formula & space group & theory & result \\
\hline
Ba$_4$P$_2$O & I4mm, No. 107 & r2SCAN+rVV10 & m*$_{DOS}$ (electrons) 0.35 m_0; effective DOS N$_c$ (T = 300 K) 5.2e+18 cm^-3; CB1–CB2 separation 0.52 eV; hole effective mass 0.48 m_0; density-of-states mass m$_d$* for holes 0.98 m_0; effective DOS N$_v$ (T = 300 K) 2.4e+19 cm^-3 \\
Ac3Ta2N5S2 & I4/mmm & r²SCAN & m*$_{DOS}$ (electrons) 0.60 m_0; effective DOS N$_c$ (T = 300 K) 1.2e+19 cm^-3; CB1–CB2 separation 0.16 eV; hole effective mass 1.2 m_0; density-of-states mass m$_d$* for holes 2.7 m_0; effective DOS N$_v$ (T = 300 K) 1.1e+20 cm^-3 \\
CsCrP2TeS6 & C2 & r2SCAN+rVV10 & m*$_{DOS}$ (electrons) 6.6 m_0; effective DOS N$_c$ (T = 300 K) 4.3e+20 cm^-3; separation between the lowest conduction band and the next one of the same spin 0.02 eV; hole effective mass 2.0 m_0; density-of-states mass m$_d$* for holes 2.3 m_0; effective DOS N$_v$ (T = 300 K) 8.7e+19 cm^-3 \\
YbBi$_2$O$_4$Br & P4/mmm, No. 123 & r²SCAN & m*$_{DOS}$ (electrons) 14 m_0; effective DOS N$_c$ (T = 300 K) 1.3e+21 cm^-3; separation between the lowest conduction band and the next one of the same spin 0.95 eV; hole effective mass 4.2 m_0; density-of-states mass m$_d$* for holes 6.1 m_0; effective DOS N$_v$ (T = 300 K) 3.8e+20 cm^-3 \\
Cs$_2$PbZnCl$_6$ & Fm$\bar{3}$m, No. 225 & r2SCAN+rVV10 & m*$_{DOS}$ (electrons) 0.89 m_0; effective DOS N$_c$ (T = 300 K) 2.1e+19 cm^-3; CB1–CB2 separation 2.13 eV; hole effective mass 0.69 m_0; density-of-states mass m$_d$* for holes 2.0 m_0; effective DOS N$_v$ (T = 300 K) 7.3e+19 cm^-3 \\
C$_{10}$H$_{14}$N$_3$O$_8$P & P$\bar{1}$, No. 2 & r2SCAN+rVV10 & m*$_{DOS}$ (electrons) 14 m_0; effective DOS N$_c$ (T = 300 K) 1.3e+21 cm^-3; CB1–CB2 separation 0.22 eV; hole effective mass 39 m_0; density-of-states mass m$_d$* for holes 16 m_0; effective DOS N$_v$ (T = 300 K) 1.6e+21 cm^-3 \\
Cs2MnP2O7 & Pnma & r2SCAN+U & m*$_{DOS}$ (electrons) 0.49 m_0; effective DOS N$_c$ (T = 300 K) 8.6e+18 cm^-3; separation between the lowest conduction band and the next one of the same spin 0.43 eV; density-of-states mass m$_d$* for holes 24 m_0; effective DOS N$_v$ (T = 300 K) 3e+21 cm^-3; energy offset ΔE to the next same-spin valence band 0.00 eV \\
ZnCoP$_2$O$_7$ & P$\bar{1}$, No. 2 & r2SCAN+U & m*$_{DOS}$ (electrons) 12 m_0; effective DOS N$_c$ (T = 300 K) 1.1e+21 cm^-3; separation between the lowest conduction band and the next one of the same spin 0.00 eV; hole effective mass 12 m_0; density-of-states mass m$_d$* for holes 9.2 m_0; effective DOS N$_v$ (T = 300 K) 7e+20 cm^-3 \\